First-principles data

Calculations on an O atom (bonded to Mo) of intact adsorbed MoO2Cl2 on bare monoclinic HfO2(-111) (coverage 0.76 per nm²) with HSE06 ΔSCF on r2SCAN+rVV10 geometries (remark: not checked against measurements) yield a ΔBE(O 1s) vs. O bonded to Mo in MoO₂Cl₂(g) of -2.15 eV.
Calculations on an O atom (in C5HF6O2; bonded to C, and to Zr of the surface; one of 2 alike) of reacted hexafluoroacetylacetone (enol) (split into C5HF6O2 (on Zr) and H (on O)) on hydroxylated monoclinic ZrO₂(1̄11) surface (4.5 bridging OH/nm²) (coverage 0.75 per nm²) with PBEsol ΔSCF on r2SCAN+rVV10 geometries (remark: not checked against measurements; other products may be lower; less sure, as electrons probably drifted into a level that the hole pulls down) yield a core-level O 1s binding-energy shift (relative to O bonded to C in gaseous Hhfac) of -1.97 eV.
With PBEsol ΔSCF on r2SCAN+rVV10 geometries, we obtain for an O atom (in C8H20HfO4; bonded to C and Hf; one of 3 alike) of reacted Hf(OEt)4 (split into C6H15HfO3 (on O) and C2H5O (on Si)) on amorphous SiO₂ with a surface OH density of 4.1 nm⁻² (coverage 0.34 per nm²) (remark: not checked against measurements; one small patch, and a learned potential made the glass; the surface is metastable, as it has a lower form; other products may be lower) a core-level O 1s binding-energy shift (relative to O bonded to C and Hf in gaseous Hf(OEt)4) of -0.27 eV.
Calculations on an O atom (of a hydroxyl; neighbours Zn at 1.96 Å (which has 4 O), Zn at 2.14 Å (5 O), Ga at 2.30 Å (6 O); H at 0.983 Å; 0.98 Å from the defect) at interstitial H (charge +1; as a hydroxyl; nearest metals Ga at 2.5 Å, Zn at 2.5 Å, Zn at 2.7 Å, Ga at 2.8 Å and Ga at 3.0 Å) in amorphous InGaZnO₄ (a-InGaZnO₄) with HSE06 ΔSCF on r2SCAN geometries (remark: a learned potential made the glass; includes a lasting rearrangement of the glass; without the cell's charged background, about 0.2 eV higher per unit of positive charge) yield a ΔBE(O 1s) relative to the O mean in the defect-free film of 0.72 eV.
Calculations on an O atom (bonded to 2 Si at 1.61 to 1.63 Å with an angle of 140°; 1.9 Å from the defect's centre; 0.3 Å into the amorphous SiO2 from the interface) at an O vacancy with added H (charge +1; 1.3 Å into the Si from the interface) in a stack of SiO₂-covered Si(001) (model #2) with r2SCAN ΔSCF on HSE06 geometries (remark: atoms' shifts narrowly missed their lab check; one small model of the interface) yield an O 1s CLS vs. mean BE inside defect-free a-SiO₂ of -0.18 eV.
Calculations on an O atom (bonded to H and C, and to Zn of the surface; donating an H bond to O) of intact adsorbed MeOH on hydroxylated (0001) slab of wurtzite ZnO (bridging OH: 5.6 nm⁻²) (coverage 0.92 per nm²) with PBEsol ΔSCF on r2SCAN+rVV10 geometries (remark: not checked against measurements; the slab has an unscreened polarization field; a bond of the surface opens) yield an O 1s core-level shift relative to O bonded to H and C in gas-phase methanol of -3.15 eV.
With HSE06 ΔSCF on r2SCAN geometries, we obtain for the O self-interstitial in alpha-alumina [R3̄c] (charge -2, atom: O with 4 Al at 1.86 to 1.94 Å and 3 O at 2.15 to 2.28 Å, part of the defect) (remark: such values missed their lab check) an O 1s core-level shift (CLS) referenced to the ideal bulk crystal of -2.01 eV.
With r2SCAN ΔSCF on HSE06 geometries, we obtain for an O atom (bonded to 3 Al at 1.78 to 1.84 Å; 4.6 Å from the defect's centre; 3.6 Å into the amorphous Al2O3 from the interface) at an O vacancy (charge +2; 5.4 Å into the amorphous Al2O3 from the interface) in a stack of amorphous Al2O3 on β-Ga2O3(-201) (remark: atoms' shifts narrowly missed their lab check; one small model of the interface; the glass has partly ordered; includes a wider rearrangement of the stack; atoms move off their sites; includes this model's interface dipole) a core-level O 1s binding-energy shift (relative to the mean line inside the β-Ga2O3 without the defect) of 1.30 eV.
With LAK ΔSCF on r2SCAN geometries, we obtain for an O atom (neighbours Ga at 1.81 Å (which has 4 O), Zn at 2.00 Å (5 O), In at 2.15 Å (6 O), In at 2.51 Å (6 O)) in amorphous 2:2:1 indium-gallium-zinc oxide (defect-free, quenched sample 8) (remark: not checked against measurements; a learned potential made the glass) a ΔBE(O 1s) relative to the O mean in the defect-free film of -0.14 eV.
With r2SCAN ΔSCF, we obtain for an O atom (neighbours Ga at 1.84 Å (which has 4 O), Zn at 2.04 Å (4 O), Zn at 2.06 Å (4 O), In at 2.20 Å (6 O); 3.68 Å from the defect) at an O vacancy (charge +2; the missing O was bonded to 2 In, 1 Ga and 1 Zn; nearest metals In at 2.0 Å, Zn at 2.2 Å, Ga at 2.3 Å, In at 2.7 Å and Zn at 3.3 Å) in amorphous In-Ga-Zn oxide (In:Ga:Zn = 1:3:6) (remark: not checked against measurements; a learned potential made the glass; includes a lasting rearrangement of the glass; without the cell's charged background, about 0.2 eV higher per unit of positive charge) a ΔBE(O 1s) relative to the O mean in the defect-free film of 0.28 eV.
With HSE06 ΔSCF on r2SCAN geometries, we obtain for F replacing O in rutile titanium dioxide [P4₂/mnm] (charge +1, atom: O with 3 Ti at 1.82 to 2.02 Å, 3.9 Å from the defect) (remark: such values missed their lab check) an O 1s core-level shift (CLS) referenced to the ideal bulk crystal of 0.33 eV.
Calculations on an O atom (neighbours Ga at 1.86 Å (which has 4 O), In at 2.08 Å (5 O), In at 2.15 Å (6 O); 2.49 Å from the defect) at interstitial H (charge -1; as H on metal; nearest metals In at 1.8 Å, Ga at 2.0 Å, Ga at 2.6 Å, Zn at 2.8 Å and In at 3.4 Å) in amorphous 5:1:3 indium-gallium-zinc oxide with r2SCAN ΔSCF (remark: not checked against measurements; a learned potential made the glass; usually not the lowest form at this charge; without the cell's charged background, about 0.2 eV higher per unit of positive charge) yield a ΔBE(O 1s) relative to the O mean in the defect-free film of -0.39 eV.
Calculations on an O atom (bonded to 1 Si at 1.61 Å and 2 Zr at 2.11 to 2.27 Å; 0.4 Å into the amorphous SiO2 from the SiO2/ZrO2 interface nearest the channel's lower face) in a stack of (001) silicon with ZrO₂ over an interlayer of SiO₂ with r2SCAN ΔSCF on HSE06 geometries (remark: atoms' shifts narrowly missed their lab check; one small model of the interface) yield an O 1s core-level shift (CLS) from the average BE inside the amorphous SiO₂ covering the channel's upper face of -0.57 eV.
Calculations on an O atom (bonded to 2 Si at 1.67 to 1.69 Å and 1 Hf at 2.49 Å; 0.6 Å into the amorphous SiO2 from the SiO2/HfO2 interface nearest the channel's lower face) in a stack of HfO2/SiO2 on Si0.75Ge0.25(001) strained to Si with r2SCAN ΔSCF on HSE06 geometries (remark: atoms' shifts narrowly missed their lab check; one small model of the interface; the alloy is an ordered stand-in) yield an O 1s core-level shift (CLS) from the average BE inside the amorphous SiO₂ covering the channel's upper face of 0.52 eV.
Calculations on an O atom (bonded to 2 Si at 1.62 to 1.63 Å with an angle of 143°; 5.2 Å from the defect's centre; 4.5 Å into the amorphous SiO2 from the interface) at an O vacancy (charge 0; 4.6 Å into the amorphous SiO2 from the interface) in a stack of orthorhombic Hf₀.₅Zr₀.₅O₂(100)/amorphous SiO₂ stack with r2SCAN ΔSCF on HSE06 geometries (remark: atoms' shifts narrowly missed their lab check; one small model of the interface; the alloy is an ordered stand-in; includes this model's interface dipole) yield a core-level O 1s binding-energy shift (relative to the mean line inside the orthorhombic Hf0.5Zr0.5O2 without the defect) of 1.77 eV.
Calculations on an O atom (bonded to 2 Al at 1.71 to 1.87 Å with an angle of 90°; 0.0 Å from the defect's centre; 1.3 Å into the amorphous Al2O3 from the interface) at an O dangling bond (backed by one Al) (charge -1; 1.3 Å into the amorphous Al2O3 from the interface) in a stack of amorphous Al₂O₃ on single-layer MoS₂ with PBEsol ΔSCF on HSE06+D3(BJ) geometries (remark: atoms' shifts narrowly missed their lab check; one small model of the interface) yield an O 1s CLS vs. mean BE inside defect-free a-Al₂O₃ of -2.39 eV, a ΔE_init(O 1s) relative to the mean binding energy inside defect-free a-Al₂O₃ of -1.71 eV and a screening contribution to the O 1s binding-energy shift with respect to the average inside the a-Al₂O₃ without the defect of -0.68 eV.